DFT results

ZrTiN2 in C2, No. 5 by hybrid DFT (HSE06) (remark: doubtful: it includes the strain energy of another functional's geometry) => formation energy -1.8 eV/atom
IrAlO4 in I41md, +2% uniaxial strain along [110] by optB88-vdW => calculated band gap 0.0 eV